[r2SCAN+rVV10] otherwise H-terminated Si(001)-2×1, band of the Ge-H stretch of GeH bonded to Ge and two Si (one mode per cell) at the reacting site after the step SnH4(g) → SnH3* + H* (at the two atoms of one dimer (bare Ge and bare Ge)), lateral cell size 2.4 nm² (remark: the product may have lower forms): mean length of the stretching bonds = 1.539 Å, Cartesian force constant between the bond's two atoms (along the bond) = 15.1 eV/Å²
[r2SCAN+rVV10] (101) surface of α-cristobalite SiO2 with 4.9 Q³ silanols/nm², band of the Si-O stretch of OH bonded to Si (mixed with the bend of OH bonded to Si; motion of the slab's own bonds; 4 modes per cell) at the reacting site before the step O-H* + SiH2I2 → O-SiH2I* + HI, lateral cell size 1.6 nm²: mean length of the stretching bonds = 1.630 Å, Cartesian force constant between the bond's two atoms (along the bond) = 26.4 eV/Å², share of the named motion in the band = 50 %